{"formula": "Rb2CdCl2F2", "sg": "I4/mmm, #139", "xc": "r2SCAN+rVV10", "root-mean-square displacement of fluorine along the c axis at 298 K [angstrom]": 0.155, "F RMS displacement ⊥ c at 298 K [angstrom]": 0.135}
{"formula": "Rb2AgHg2Cl8", "sg": "C2/m", "xc": "r2SCAN+rVV10", "√⟨u_a²⟩ of Rb at 298 K [angstrom]": 0.149, "RMS atomic displacement (Rb, b axis, 298 K) [angstrom]": 0.173, "root-mean-square displacement of rubidium along the c axis at 298 K [angstrom]": 0.160, "√⟨u_a²⟩ of Ag at 298 K [angstrom]": 0.151, "RMS atomic displacement (Ag, b axis, 298 K) [angstrom]": 0.130, "root-mean-square displacement of silver along the c axis at 298 K [angstrom]": 0.153}
{"formula": "YAlWO6", "sg": "P-31c, #163", "xc": "r2SCAN meta-GGA", "root-mean-square displacement of oxygen along the c axis at 298 K [angstrom]": 0.079, "O RMS displacement ⊥ c at 298 K [angstrom]": 0.075}
{"formula": "TlBS3", "sg": "P21/c", "xc": "r2SCAN meta-GGA", "√⟨u_a²⟩ of S at 298 K [angstrom]": 0.147, "RMS atomic displacement (S, b axis, 298 K) [angstrom]": 0.147, "root-mean-square displacement of sulfur along the c axis at 298 K [angstrom]": 0.124}
{"formula": "LaY3Sc4O12", "sg": "Pm", "xc": "r2SCAN meta-GGA", "√⟨u_a²⟩ of Sc at 298 K [angstrom]": 0.063, "RMS atomic displacement (Sc, b axis, 298 K) [angstrom]": 0.063, "root-mean-square displacement of scandium along the c axis at 298 K [angstrom]": 0.062, "√⟨u_a²⟩ of O at 298 K [angstrom]": 0.081, "RMS atomic displacement (O, b axis, 298 K) [angstrom]": 0.089, "root-mean-square displacement of oxygen along the c axis at 298 K [angstrom]": 0.079}
{"formula": "Na3GaF6", "sg": "P21/c", "xc": "r2SCAN meta-GGA", "√⟨u_a²⟩ of F at 298 K [angstrom]": 0.126, "RMS atomic displacement (F, b axis, 298 K) [angstrom]": 0.122, "root-mean-square displacement of fluorine along the c axis at 298 K [angstrom]": 0.131}
{"formula": "Na5NpO6", "sg": "C2/m, #12", "xc": "r2SCAN meta-GGA", "√⟨u_a²⟩ of O at 298 K [angstrom]": 0.092, "RMS atomic displacement (O, b axis, 298 K) [angstrom]": 0.091, "root-mean-square displacement of oxygen along the c axis at 298 K [angstrom]": 0.094}
{"formula": "Ni3B", "sg": "Cmcm, #63", "xc": "r2SCAN meta-GGA", "√⟨u_a²⟩ of Ni at 298 K [angstrom]": 0.078, "RMS atomic displacement (Ni, b axis, 298 K) [angstrom]": 0.069, "root-mean-square displacement of nickel along the c axis at 298 K [angstrom]": 0.066, "√⟨u_a²⟩ of B at 298 K [angstrom]": 0.071, "RMS atomic displacement (B, b axis, 298 K) [angstrom]": 0.097, "root-mean-square displacement of boron along the c axis at 298 K [angstrom]": 0.091}
{"formula": "guyanaite (CrO(OH))", "sg": "Pmn21, #31", "xc": "r2SCAN+U", "√⟨u_a²⟩ of H at 298 K [angstrom]": 0.131, "RMS atomic displacement (H, b axis, 298 K) [angstrom]": 0.114, "root-mean-square displacement of hydrogen along the c axis at 298 K [angstrom]": 0.114}
{"formula": "V3O5", "sg": "P2/c, #13", "xc": "r2SCAN+U", "√⟨u_a²⟩ of V at 298 K [angstrom]": 0.058, "RMS atomic displacement (V, b axis, 298 K) [angstrom]": 0.058, "root-mean-square displacement of vanadium along the c axis at 298 K [angstrom]": 0.059, "√⟨u_a²⟩ of O at 298 K [angstrom]": 0.071, "RMS atomic displacement (O, b axis, 298 K) [angstrom]": 0.068, "root-mean-square displacement of oxygen along the c axis at 298 K [angstrom]": 0.072}
{"formula": "Ca3Pd", "sg": "Pnma", "xc": "r2SCAN meta-GGA", "√⟨u_a²⟩ of Ca at 298 K [angstrom]": 0.130, "RMS atomic displacement (Ca, b axis, 298 K) [angstrom]": 0.133, "root-mean-square displacement of calcium along the c axis at 298 K [angstrom]": 0.134, "√⟨u_a²⟩ of Pd at 298 K [angstrom]": 0.115, "RMS atomic displacement (Pd, b axis, 298 K) [angstrom]": 0.184, "root-mean-square displacement of palladium along the c axis at 298 K [angstrom]": 0.152}
{"formula": "Sc2GaVO6", "sg": "R3, #146", "xc": "r2SCAN+U", "root-mean-square displacement of scandium along the c axis at 298 K [angstrom]": 0.069, "Sc RMS displacement ⊥ c at 298 K [angstrom]": 0.065, "root-mean-square displacement of gallium along the c axis at 298 K [angstrom]": 0.067, "Ga RMS displacement ⊥ c at 298 K [angstrom]": 0.064, "root-mean-square displacement of vanadium along the c axis at 298 K [angstrom]": 0.063, "V RMS displacement ⊥ c at 298 K [angstrom]": 0.059}
{"formula": "LaTaO4", "sg": "P2/c", "xc": "r2SCAN meta-GGA", "√⟨u_a²⟩ of O at 298 K [angstrom]": 0.082, "RMS atomic displacement (O, b axis, 298 K) [angstrom]": 0.084, "root-mean-square displacement of oxygen along the c axis at 298 K [angstrom]": 0.084}
{"formula": "ordered Sr0.5Ca0.5O", "sg": "P4/mmm, #123", "xc": "r2SCAN meta-GGA", "root-mean-square displacement of strontium along the c axis at 298 K [angstrom]": 0.070, "Sr RMS displacement ⊥ c at 298 K [angstrom]": 0.069, "root-mean-square displacement of calcium along the c axis at 298 K [angstrom]": 0.082, "Ca RMS displacement ⊥ c at 298 K [angstrom]": 0.085, "root-mean-square displacement of oxygen along the c axis at 298 K [angstrom]": 0.094, "O RMS displacement ⊥ c at 298 K [angstrom]": 0.090}
{"formula": "In2Te5", "sg": "I4/m, #87", "xc": "r2SCAN+rVV10", "root-mean-square displacement of indium along the c axis at 298 K [angstrom]": 0.103, "In RMS displacement ⊥ c at 298 K [angstrom]": 0.145, "root-mean-square displacement of tellurium along the c axis at 298 K [angstrom]": 0.126, "Te RMS displacement ⊥ c at 298 K [angstrom]": 0.127}
{"formula": "Ga2SiSe", "sg": "I-42d, #122", "xc": "r2SCAN meta-GGA", "root-mean-square displacement of gallium along the c axis at 298 K [angstrom]": 0.102, "Ga RMS displacement ⊥ c at 298 K [angstrom]": 0.102, "root-mean-square displacement of silicon along the c axis at 298 K [angstrom]": 0.093, "Si RMS displacement ⊥ c at 298 K [angstrom]": 0.094, "root-mean-square displacement of selenium along the c axis at 298 K [angstrom]": 0.091, "Se RMS displacement ⊥ c at 298 K [angstrom]": 0.090}
{"formula": "YCoB2", "sg": "Pnma, #62", "xc": "r2SCAN meta-GGA", "√⟨u_a²⟩ of Y at 298 K [angstrom]": 0.058, "RMS atomic displacement (Y, b axis, 298 K) [angstrom]": 0.062, "root-mean-square displacement of yttrium along the c axis at 298 K [angstrom]": 0.058, "√⟨u_a²⟩ of Co at 298 K [angstrom]": 0.063, "RMS atomic displacement (Co, b axis, 298 K) [angstrom]": 0.062, "root-mean-square displacement of cobalt along the c axis at 298 K [angstrom]": 0.063}
{"formula": "RbFe2S3", "sg": "Cmcm, #63", "xc": "r2SCAN meta-GGA", "√⟨u_a²⟩ of Rb at 298 K [angstrom]": 0.167, "RMS atomic displacement (Rb, b axis, 298 K) [angstrom]": 0.188, "root-mean-square displacement of rubidium along the c axis at 298 K [angstrom]": 0.166, "√⟨u_a²⟩ of Fe at 298 K [angstrom]": 0.118, "RMS atomic displacement (Fe, b axis, 298 K) [angstrom]": 0.148, "root-mean-square displacement of iron along the c axis at 298 K [angstrom]": 0.095}
{"formula": "high-pressure (VO)2P2O7", "xc": "r2SCAN+U", "√⟨u_a²⟩ of O at 298 K [angstrom]": 0.088, "RMS atomic displacement (O, b axis, 298 K) [angstrom]": 0.087, "root-mean-square displacement of oxygen along the c axis at 298 K [angstrom]": 0.089}
{"formula": "TaNiB2", "sg": "Pnma, #62", "xc": "r2SCAN meta-GGA", "√⟨u_a²⟩ of Ta at 298 K [angstrom]": 0.051, "RMS atomic displacement (Ta, b axis, 298 K) [angstrom]": 0.046, "root-mean-square displacement of tantalum along the c axis at 298 K [angstrom]": 0.047, "√⟨u_a²⟩ of Ni at 298 K [angstrom]": 0.052, "RMS atomic displacement (Ni, b axis, 298 K) [angstrom]": 0.060, "root-mean-square displacement of nickel along the c axis at 298 K [angstrom]": 0.051}
{"formula": "NaLiSiF6", "sg": "P312, #149", "xc": "r2SCAN meta-GGA", "root-mean-square displacement of fluorine along the c axis at 298 K [angstrom]": 0.124, "F RMS displacement ⊥ c at 298 K [angstrom]": 0.116}
{"formula": "Sr2O(CN2)", "sg": "R-3m, #166", "xc": "r2SCAN meta-GGA", "root-mean-square displacement of nitrogen along the c axis at 298 K [angstrom]": 0.087, "N RMS displacement ⊥ c at 298 K [angstrom]": 0.120}
{"formula": "MgNiP2O7", "sg": "P-1, #2", "xc": "r2SCAN+U", "√⟨u_a²⟩ of P at 298 K [angstrom]": 0.067, "RMS atomic displacement (P, b axis, 298 K) [angstrom]": 0.060, "root-mean-square displacement of phosphorus along the c axis at 298 K [angstrom]": 0.063, "√⟨u_a²⟩ of O at 298 K [angstrom]": 0.087, "RMS atomic displacement (O, b axis, 298 K) [angstrom]": 0.085, "root-mean-square displacement of oxygen along the c axis at 298 K [angstrom]": 0.088}
{"formula": "Ca3IrN3", "sg": "Cmcm, #63", "xc": "r2SCAN meta-GGA", "√⟨u_a²⟩ of Ca at 298 K [angstrom]": 0.079, "RMS atomic displacement (Ca, b axis, 298 K) [angstrom]": 0.086, "root-mean-square displacement of calcium along the c axis at 298 K [angstrom]": 0.078, "√⟨u_a²⟩ of Ir at 298 K [angstrom]": 0.062, "RMS atomic displacement (Ir, b axis, 298 K) [angstrom]": 0.063, "root-mean-square displacement of iridium along the c axis at 298 K [angstrom]": 0.071}
{"formula": "Na3La9O3(BO3)8", "sg": "P-62m, #189", "xc": "r2SCAN meta-GGA", "root-mean-square displacement of sodium along the c axis at 298 K [angstrom]": 0.154, "Na RMS displacement ⊥ c at 298 K [angstrom]": 0.111, "root-mean-square displacement of lanthanum along the c axis at 298 K [angstrom]": 0.071, "La RMS displacement ⊥ c at 298 K [angstrom]": 0.069, "root-mean-square displacement of boron along the c axis at 298 K [angstrom]": 0.083, "B RMS displacement ⊥ c at 298 K [angstrom]": 0.073}
{"formula": "Bi12FeO20", "sg": "I222, #23", "xc": "r2SCAN+U", "√⟨u_a²⟩ of O at 298 K [angstrom]": 0.120, "RMS atomic displacement (O, b axis, 298 K) [angstrom]": 0.117, "root-mean-square displacement of oxygen along the c axis at 298 K [angstrom]": 0.112}
{"formula": "Zn3InGaO6", "sg": "R3m", "xc": "r2SCAN meta-GGA", "root-mean-square displacement of oxygen along the c axis at 298 K [angstrom]": 0.077, "O RMS displacement ⊥ c at 298 K [angstrom]": 0.077}
{"formula": "Ba2MoO5", "sg": "Pna21, #33", "xc": "r2SCAN meta-GGA", "√⟨u_a²⟩ of O at 298 K [angstrom]": 0.112, "RMS atomic displacement (O, b axis, 298 K) [angstrom]": 0.103, "root-mean-square displacement of oxygen along the c axis at 298 K [angstrom]": 0.106}
{"formula": "SrAu2", "sg": "Imma", "xc": "r2SCAN meta-GGA", "√⟨u_a²⟩ of Sr at 298 K [angstrom]": 0.118, "RMS atomic displacement (Sr, b axis, 298 K) [angstrom]": 0.101, "root-mean-square displacement of strontium along the c axis at 298 K [angstrom]": 0.115, "√⟨u_a²⟩ of Au at 298 K [angstrom]": 0.110, "RMS atomic displacement (Au, b axis, 298 K) [angstrom]": 0.148, "root-mean-square displacement of gold along the c axis at 298 K [angstrom]": 0.111}
{"formula": "CaZrO3", "sg": "R3c", "xc": "r2SCAN meta-GGA", "root-mean-square displacement of calcium along the c axis at 298 K [angstrom]": 0.088, "Ca RMS displacement ⊥ c at 298 K [angstrom]": 0.077, "root-mean-square displacement of zirconium along the c axis at 298 K [angstrom]": 0.061, "Zr RMS displacement ⊥ c at 298 K [angstrom]": 0.058, "root-mean-square displacement of oxygen along the c axis at 298 K [angstrom]": 0.086, "O RMS displacement ⊥ c at 298 K [angstrom]": 0.079}
{"formula": "MgMnGe2O6", "sg": "C2/c, #15", "xc": "r2SCAN+U", "√⟨u_a²⟩ of Mg at 298 K [angstrom]": 0.087, "RMS atomic displacement (Mg, b axis, 298 K) [angstrom]": 0.082, "root-mean-square displacement of magnesium along the c axis at 298 K [angstrom]": 0.073, "√⟨u_a²⟩ of Mn at 298 K [angstrom]": 0.085, "RMS atomic displacement (Mn, b axis, 298 K) [angstrom]": 0.073, "root-mean-square displacement of manganese along the c axis at 298 K [angstrom]": 0.074}
{"formula": "Nb2Co2GaSb", "sg": "I-42d", "xc": "r2SCAN meta-GGA", "root-mean-square displacement of antimony along the c axis at 298 K [angstrom]": 0.060, "Sb RMS displacement ⊥ c at 298 K [angstrom]": 0.057}